Calculated properties

PET-MAD-S 1.6 (machine-learned potential) predicts that Tl2PbBr2I2 in C2/m has an elastic Debye temperature of 90.54 K.